DFT results

Crystal  Symmetry  Case  Theory  net magnetization [μB/atom]
MnCo4Ni4  -  (100) surface slab, about 11 Å thick (on the ordered crystal's own axes)  HSEsol  1.65
orthorhombic BaSr2LaRuZnO8  Amm2, #38  -  HSE06  0.21